Simulation summary

## CrNbCN (R3m, No. 160), Mo_Nb center, 1 in 7
DFT-HSE06 results
remark: doubtful
net spin magnetisation per cell: 13.14 μB
maximum spin magnetic moment on a single atom: 2.674 μB

## alpha-vanadium(V) oxide, Re_V center, 1 in 8
DFT-PBEsol results
remark: doubtful
net spin magnetisation per cell: 0.500 μB
maximum spin magnetic moment on a single atom: 0.146 μB

## zinc-blende GaN (F-43m), Ag substituting for Ga, 1 in 16
PBEsol+SOC results
net spin magnetisation per cell: 1.994 μB
maximum spin magnetic moment on a single atom: 0.386 μB
largest magnitude of the atomic orbital moment μ_L: 0.051 μB

## RuAl2 (Fddd, No. 70), Fe_Al center, 1 in 32
r²SCAN+rVV10 results
net spin magnetisation per cell: 4.926 μB
maximum spin magnetic moment on a single atom: 3.386 μB

## BiRuF6 (R-3, No. 148), Sn_Ru center, 1 in 4
DFT-r2SCAN results
net spin magnetisation per cell: 2 μB
maximum spin magnetic moment on a single atom: 0.490 μB

## Rb2LiCrBr6 (P-3m1), Ba substituting for Rb, 1 in 6
r²SCAN+rVV10 results
net spin magnetisation per cell: 10 μB
maximum spin magnetic moment on a single atom: 3.220 μB

## Zr3CoAl3Sn2 (P31m, No. 157), neutral Co_Sn center, 27-atom cell
DFT (LDA) results
net spin magnetisation per cell: 0.000 μB
maximum spin magnetic moment on a single atom: 0.000 μB

## Rb4CuSi2O7 (P-1, No. 2), neutral v_O center (site 4 of 4), 28-atom cell
optPBE-vdW results
remark: doubtful: the moment doesn't fit the electron count, so bands are partly filled on this k-mesh
net spin magnetisation per cell: 0.871 μB
maximum spin magnetic moment on a single atom: 0.245 μB